Calculated properties

r²SCAN run on copper (Cu) (Fm-3m), periodically ordered alloy containing 1 Ru_Cu per 16 Cu lattice sites, neutral Cu15Ru cell of symmetry Im-3m, in tension along [110], other stresses relaxed (remark: run without spin, though a magnetic state lies lower at the highest stress) finished: d(Cu–Cu) (most elongated Cu–Cu bond, tensile strain ε = 0%) = 2.521 Å, d(Cu–Cu) (most elongated Cu–Cu bond, tensile strain ε = 1%) = 2.551 Å, d(Cu–Cu) (most elongated Cu–Cu bond, tensile strain ε = 2.5%) = 2.598 Å, d(Cu–Cu) (most elongated Cu–Cu bond, tensile strain ε = 5%) = 2.677 Å, d(Cu–Cu) (most elongated Cu–Cu bond, tensile strain ε = 6.2%) = 2.716 Å, d(Cu–Cu) (most elongated Cu–Cu bond, tensile strain ε = 6.8%) = 2.735 Å